First-principles data

NiPdAg2O4 (space group P2/m), -1% biaxial strain in the (001) plane / DFT (r2SCAN) / mean atomic volume 12 Å³/atom
BaBi2O4 (space group No. 12), (100) biaxial strain, ε = +1.2% / r²SCAN+D3(BJ) / mean atomic volume 19 Å³/atom
TaMo4W (space group Amm2) / DFT (PBEsol) / mean atomic volume 16 Å³/atom
Y3ZrO (space group No. 221) / OFR2 / mean atomic volume 22 Å³/atom